Calculated properties

According to DFT-PBEsol, NaMg₂AlSeS₃ [Cm] has a G_VRH of 13.15 GPa, an isotropic Young's modulus in the Voigt–Reuss–Hill (VRH) scheme of 35.82 GPa, a maximum phonon frequency at Γ (simulation cell) of 436.8 cm^-1, an energy relative to the composition-weighted average of NaMg₂AlS₄ and NaMg₂AlSe₄ in their I4̄2m forms of 2.142 meV/atom, a Poisson's ratio (Voigt–Reuss–Hill average) of 0.362 and a longitudinal sound velocity vl (polycrystalline) of 4.985 km/s. At the PET-OMat-S (machine-learned potential) level, Ni₂AgIn [P3̄m1] shows a G_VRH of 40.22 GPa, an isotropic Young's modulus in the Voigt–Reuss–Hill (VRH) scheme of 107.0 GPa, a single-crystal elastic constant C11 of 174.8 GPa, a single-crystal elastic constant C12 of 87.80 GPa, a single-crystal elastic constant C13 of 60.99 GPa and a single-crystal elastic constant C33 of 176.1 GPa. According to MACE-MPA-0+D3(BJ) (machine-learned potential), Ag2ZnSnS4 [I-42m] has a G_VRH of 14.15 GPa, an isotropic Young's modulus in the Voigt–Reuss–Hill (VRH) scheme of 39.39 GPa, a single-crystal elastic constant C11 of 64.65 GPa, a single-crystal elastic constant C12 of 55.67 GPa, a single-crystal elastic constant C13 of 56.73 GPa and a single-crystal elastic constant C33 of 84.91 GPa. At the PET-OMat-S (machine-learned potential) level, AuSbTe [C2/m] shows a G_VRH of 14.44 GPa, an isotropic Young's modulus in the Voigt–Reuss–Hill (VRH) scheme of 35.43 GPa, a Poisson's ratio (Voigt–Reuss–Hill average) of 0.227, a longitudinal sound velocity vl (polycrystalline) of 2.181 km/s, a polycrystalline transverse sound velocity of 1.296 km/s and a Debye temperature (elastic) of 139.5 K. According to PET-MAD-S 1.6 (machine-learned potential), BaBF₅ [Pmn2₁] has a G_VRH of 21.99 GPa, an isotropic Young's modulus in the Voigt–Reuss–Hill (VRH) scheme of 57.35 GPa, a Poisson's ratio (Voigt–Reuss–Hill average) of 0.304, a longitudinal sound velocity vl (polycrystalline) of 4.282 km/s, a polycrystalline transverse sound velocity of 2.273 km/s and a Debye temperature (elastic) of 317.2 K. According to EAM (force field), NiPd₇Cu₂ [Amm2] has a G_VRH of 48.65 GPa, an isotropic Young's modulus in the Voigt–Reuss–Hill (VRH) scheme of 133.4 GPa, a maximum phonon frequency at Γ (simulation cell) of 226.3 cm^-1, an energy relative to the composition-weighted average of Pd₄Cu and Ni₄Cu in their I4/mmm forms of 12.86 meV/atom, a Poisson's ratio (Voigt–Reuss–Hill average) of 0.371 and a longitudinal sound velocity vl (polycrystalline) of 4.626 km/s. According to SevenNet-0 (machine-learned potential), Zr₄RhGe [I422] has a G_VRH of 16.48 GPa, an isotropic Young's modulus in the Voigt–Reuss–Hill (VRH) scheme of 47.36 GPa, a single-crystal elastic constant C11 of 152.0 GPa, a single-crystal elastic constant C12 of 115.3 GPa, a single-crystal elastic constant C13 of 114.7 GPa and a single-crystal elastic constant C33 of 135.8 GPa. According to Stillinger-Weber (force field), ordered Zn₀.₂₅Hg₀.₇₅S₀.₅Te₀.₂₅Se₀.₂₅ [Imm2] has a G_VRH of 21.80 GPa, an isotropic Young's modulus in the Voigt–Reuss–Hill (VRH) scheme of 58.55 GPa, a maximum phonon frequency at Γ (simulation cell) of 398.6 cm^-1, a Poisson's ratio (Voigt–Reuss–Hill average) of 0.343, a longitudinal sound velocity vl (polycrystalline) of 3.518 km/s and a polycrystalline transverse sound velocity of 1.721 km/s. At the GFN1-xTB (tight binding) level, Sn3Ge2 [Imma] shows a G_VRH of 17.81 GPa, an isotropic Young's modulus in the Voigt–Reuss–Hill (VRH) scheme of 48.89 GPa, a maximum phonon frequency at Γ (simulation cell) of 220.4 cm^-1, a Poisson's ratio (Voigt–Reuss–Hill average) of 0.372, a hardness (Vickers, empirical estimate) of 2.690 GPa and a longitudinal sound velocity vl (polycrystalline) of 3.935 km/s. At the DFT (r2SCAN) level, Sr₂ZrMnO₆ [Fm3̄m] (remark: not the ground state) shows a G_VRH of 109.6 GPa, an isotropic Young's modulus in the Voigt–Reuss–Hill (VRH) scheme of 273.6 GPa, a single-crystal elastic constant C11 of 357.5 GPa, a single-crystal elastic constant C12 of 93.29 GPa, a single-crystal elastic constant C44 of 96.68 GPa and a largest single-site spin moment (m_max) of 2.596 Bohr magnetons. According to SevenNet-0 (machine-learned potential), MgSc₆Ir₅ [Immm] has a G_VRH of 27.86 GPa, an isotropic Young's modulus in the Voigt–Reuss–Hill (VRH) scheme of 78.33 GPa, a Poisson's ratio (Voigt–Reuss–Hill average) of 0.406, a longitudinal sound velocity vl (polycrystalline) of 4.213 km/s, a polycrystalline transverse sound velocity of 1.678 km/s and a Debye temperature (elastic) of 217.8 K. At the SevenNet-0 (machine-learned potential) level, LaZn₂As₂ [P3̄m1] shows a G_VRH of 22.69 GPa, an isotropic Young's modulus in the Voigt–Reuss–Hill (VRH) scheme of 61.18 GPa, a single-crystal elastic constant C11 of 91.52 GPa, a single-crystal elastic constant C12 of 45.41 GPa, a single-crystal elastic constant C13 of 58.57 GPa and a single-crystal elastic constant C33 of 101.8 GPa.